We ran LDA on Zr2TiMo3N6 (space group P312, no. 149) and found that its electronic DOS in a window of about ±0.4 eV centered on the Fermi energy is 0.353 states/eV per atom.
When V substituting for Al in chalcopyrite CuAlS2 (space group I-42d) (1 in 8) is calculated with PBEsol, the cell spin magnetic moment is 2 μ_B and the max. atomic spin moment m_s is 1.677 μ_B.